[r2SCAN+rVV10] TlTmSe₂ [R3̄m, rhombohedral], (101̄7) surface, top layer a half-occupied layer of Tl, then Se (remark: 4f levels left out): computed surface bandgap E_g = 1.33 eV
[r²SCAN] YF₃ [P3̄c1, trigonal], (101̄1) surface, top layer F, then a half-occupied layer of F, a half-occupied layer of F and Y: surface formation energy = 0.77 J/m²
[r2SCAN with HSE06 band edges] α-AgGaO2 [R-3m], interstitial Ga, in equilibrium with the phases into which the crystal would decompose (remark: further charges may be stable): E_f(q = +3, E_F = E_VBM) = 3.00 eV, E_f(q = +2, E_F = E_VBM) = 3.31 eV, E_f(q = +1, E_F = E_VBM) = 4.18 eV, E_f(q = 0, E_F = E_VBM) = 6.15 eV
[r²SCAN] Ti₆Si₂P [P6̄2m, hexagonal], (101̄0) surface, top layer Ti, then Si: scalar surface stress ½ Tr f (positive if tensile) = 1.0 N/m